Calculated properties

Within DFT-PBE, AlIn3 in I4/mmm (remark: doubtful: the cell and its end members may not have kept one structure) is found to have a mixing enthalpy (reference states: In and Al, both in space group I4/mmm) of 123.6 meV/atom. Within DFT-PBEsol, InAl in P4/mmm (remark: doubtful: the cell and its end members may not have kept one structure) is found to have a mixing enthalpy (reference states: In and Al, both in space group I4/mmm) of 168.0 meV/atom.